First-principles data

Task: estimate the PBE0-D3(BJ) result for the gas-phase reaction Ag(iPr-fmd) → Ag + iPr-fmd (iPr-fmd: N,N'-diisopropylformamidinato).
Answer: d$_{reactant}$(Ag-N), leaving ligand 2.267 Å, Σ(Wiberg-Mayer bond orders) to the leaving ligand 0.63, net charge on the dissociating ligand in the undissociated reactant from Bader analysis -0.56 e and D$_e$ to unrelaxed fragments 200 kJ/mol

Q: What does PBE0-D3(BJ) give for the gas-phase reaction AgCl(py) → AgCl + pyridine (py: pyridine)?
A: The d$_{reactant}$(Ag-N), leaving ligand is 2.133 Å, the Σ(Wiberg-Mayer bond orders) to the leaving ligand is 0.29, the relaxed force constant of the breaking bond is 122 N/m, the net charge on the dissociating ligand in the undissociated reactant from Bader analysis is 0.15 e and the D$_e$ to unrelaxed fragments is 138 kJ/mol.

Task: estimate the PBE0-D3(BJ) result for the gas-phase reaction AgCl(NCMe) → AgCl + MeCN (NCMe: acetonitrile).
Answer: d$_{reactant}$(Ag-N), leaving ligand 2.071 Å, Σ(Wiberg-Mayer bond orders) to the leaving ligand 0.30, relaxed force constant of the breaking bond 120 N/m, net charge on the dissociating ligand in the undissociated reactant from Bader analysis 0.08 e and D$_e$ to unrelaxed fragments 120 kJ/mol

Q: What does PBE0-D3(BJ) give for the gas-phase reaction Ag(nacnac) → Ag + nacnac (nacnac: N,N'-dimethyl-2,4-pentanediiminato)?
A: The d$_{reactant}$(Ag-N), leaving ligand is 2.121 Å, the Σ(Wiberg-Mayer bond orders) to the leaving ligand is 0.69, the net charge on the dissociating ligand in the undissociated reactant from Bader analysis is -0.54 e and the D$_e$ to unrelaxed fragments is 258 kJ/mol.

Task: estimate the PBE0-D3(BJ) result for the gas-phase reaction Ag(hfac)(NCMe) → Ag(hfac) + MeCN (NCMe: acetonitrile, hfac: hexafluoroacetylacetonato).
Answer: d$_{reactant}$(Ag-N), leaving ligand 2.097 Å, Σ(Wiberg-Mayer bond orders) to the leaving ligand 0.32, relaxed force constant of the breaking bond 103 N/m, net charge on the dissociating ligand in the undissociated reactant from Bader analysis 0.08 e and D$_e$ to unrelaxed fragments 107 kJ/mol

Q: What does PBE0-D3(BJ) give for the gas-phase reaction Ag(hfac)(NMe3) → Ag(hfac) + NMe3 (hfac: hexafluoroacetylacetonato)?
A: The d$_{reactant}$(Ag-N), leaving ligand is 2.195 Å, the Σ(Wiberg-Mayer bond orders) to the leaving ligand is 0.29, the relaxed force constant of the breaking bond is 100 N/m, the net charge on the dissociating ligand in the undissociated reactant from Bader analysis is 0.18 e and the D$_e$ to unrelaxed fragments is 133 kJ/mol.

Task: estimate the PBE0-D3(BJ) result for the gas-phase reaction Ag(hfac)(NH3) → Ag(hfac) + NH3 (hfac: hexafluoroacetylacetonato).
Answer: d$_{reactant}$(Ag-N), leaving ligand 2.179 Å, Σ(Wiberg-Mayer bond orders) to the leaving ligand 0.33, relaxed force constant of the breaking bond 94 N/m, net charge on the dissociating ligand in the undissociated reactant from Bader analysis 0.17 e and D$_e$ to unrelaxed fragments 121 kJ/mol